First-principles data

HgSnTe3Zn in P3m1, #156 by PET-OMAD-S (machine-learned potential) (remark: without LO-TO splitting) => highest zone-center phonon 174 cm⁻¹
Al4As3 in R-3m, on the lattice of Sn4As3 by PBEsol (remark: doubtful) => density of states within about 0.2 eV of the Fermi level 0.397 states/eV per atom